Calculated properties

Calculations on a Sb-on-Mg substitution (SbMg) in ordered Mg0.75Cd0.25Te in P-43m, no. 215 (an ordered alloy) with HSE06 yield a distance from the Sb atom to its nearest neighbour, Te (charge +2) of 2.86 Å, a displacement of the Sb atom from the lattice site (charge +2) of 0.01 Å, a distance from the Sb atom to its nearest neighbour, Te (charge 0) of 2.93 Å, a displacement of the Sb atom from the lattice site (charge 0) of 0.84 Å, a distance from the Sb atom to its nearest neighbour, Te (charge -1) of 2.98 Å and a displacement of the Sb atom from the lattice site (charge -1) of 1.08 Å.

With r²SCAN, we obtain for P21/c Hf0.5Zr0.5O2 with 18.8% of the cations replaced by Tb, charge-balanced by O vacancies at 4.69% site concentration (stress-free, one quasi-random Hf13Zr13Tb6O61 cell) (remark: not checked against measurements; the polar phase is strongly distorted; a more distorted form of the stress-free polar phase is lower) an energy relative to the polar Pca21 phase of -20.6 meV per formula unit.

Calculations on Hg-doped GaAs (F-43m, 6.25% of Ga sites substituted, 1.4×10²¹ cm⁻³) (periodic array of neutral dopants, at the undoped r2SCAN lattice, no spin-orbit coupling) with r²SCAN (remark: not checked against measurements) yield a shift of the valence band edge on doping (aligned at the host's cores) of 0.228 eV, a spectral weight kept by the valence band edge of 87 %, a share of the valence band edge on Hg of 6.3 %, a shift of the conduction band edge on doping (aligned at the host's cores) of 0.089 eV, a spectral weight kept by the conduction band edge of 97 % and a share of the conduction band edge on Hg of 1.6 %.

With G0W0@ωB97X-D3(BJ)//ωB97X-D3(BJ), we obtain for gaseous Sn(OH) (name: hydroxotin) (remark: not checked against measurements) a binding energy of occupied level 7 (counted from the highest, with levels of like energy grouped) of 16.5 eV, a binding energy of occupied level 8 (counted from the highest, with levels of like energy grouped) of 16.7 eV and a binding energy of occupied level 9 (counted from the highest, with levels of like energy grouped) of 29.9 eV.

With PBEsol, we obtain for the band of the Si-O stretch of OH bonded to Ru and Si (one mode per cell) at the reacting site after the step O-Ru(C5H5)(CO)2* + H2O → O-Ru(OH)(CO)2* + CpH (earlier: RuCpEt(CO)2 binds at O-H and loses Et as C2H6) on α-cristobalite SiO2(101) surface with 4.9 single silanol groups per nm² (1.6 nm² cell) (remark: not checked against measurements; the product may have lower forms) an infrared intensity (per cell, field normal to the surface) of 6.3 km/mol.

Calculations on C at a substitutional site complexed with the Fe interstitial (C_Si–Fe_i) in diamond cubic elemental silicon in Fd-3m, no. 227 (net spin 3 μB at charge +1 and 2 μB at charge 0, in a metastable form at charge +1) with HSE06 (remark: the pair isn't bound at some charges; such barriers missed their lab check, and real ones can be far lower) yield a classical capture barrier from the configuration-coordinate curves (electron capture at charge +1) of 0.25 eV, a Marcus capture barrier (electron capture at charge +1) of 0.20 eV and a Marcus capture barrier (hole capture at charge 0) of 0.87 eV.

With HSE06 on r2SCAN geometries, we obtain for an O atom (bonded to 2 Ga and 1 Zn at 1.82 to 2.05 Å) in amorphous gallium zinc oxide with an atomic Ga:Zn ratio of 5:1 (defect-free, quenched sample 8) (remark: such values missed their lab check; a learned potential made the glass; the sign means little, as η is near 1) a quadrupole coupling C_Q of ¹⁷O of -5.07 MHz.

With r2SCAN+rVV10, we obtain for the removal of one surface atom as Ir(g) on iridium (100) surface, bare before adsorption, with 3.4 × 10¹⁴ Cl atoms/cm² adsorbed (1.18 nm² cell) (remark: not checked against measurements; an upper bound) a removal energy (at the easiest site found, with any ligands taken from the surface) of 7.64 eV.